r2SCAN meta-GGA predicts that ScGa2 (P6/mmm) has a net moment of 0.00 μB per atom.
r2SCAN+rVV10 gives BaZn(BF4)F3 (P21) a net moment of 0.00 μB per atom.